Calculated properties

With the bands' velocities (r²SCAN, with PBEsol's spin-orbit correction), we obtain for ordered Hf1.5Zr0.5B3 (Amm2, orthorhombic) (spin-orbit: if heavy) an unscreened plasma frequency (r2SCAN, spin-orbit corrected where applicable) of 4.13 eV.